Computed values

compound & system & method & remark & result \\
\hline
diffusion of the Mo vacancy along the coincidence interface of tetragonal MoSi2(110) with bcc Ta(110) & heterointerface cell of 3:7 surface cells at 24.7°, Ta lattice strained to fit by 1.4% and -3.1% & r2SCAN & this method missed its lab check; an idealized interface & migration barrier (along [-111]) 3.87 eV; migration barrier (in the plane, perpendicular to [-111]) 3.90 eV; migration barrier in the easiest direction minus the bulk's -2.03 eV; migration barrier in the easiest direction minus the bulk's, plus the segregation energy -3.25 eV \\
amorphous InGaZnO$_{4}$ cooled from the melt at 270 K/ps & Zn atom (with a share of the trapped electrons; neighbours O at 1.91, 1.94 and 1.94 Å; nearest metal Zn at 2.42 Å; 3.64 Å from the defect) at interstitial H (charge -1; as a hydroxyl; nearest metals In at 2.7 Å, In at 2.8 Å, Ga at 3.2 Å, In at 3.5 Å and Zn at 3.5 Å) & r2SCAN & not checked against measurements; a learned potential made the glass; it may ionize in a larger cell; metals trap two of the electrons, and in HSE06 such forms are almost never as stable as charge +1; without the cell's charged background, about 0.2 eV higher per unit of positive charge; with the core hole its sign may differ & initial-state Zn 1s binding-energy shift (relative to its element's mean in the defect-free film) 0.15 eV; initial-state Zn 1s binding-energy shift (relative to the same atom without the defect) 0.91 eV \\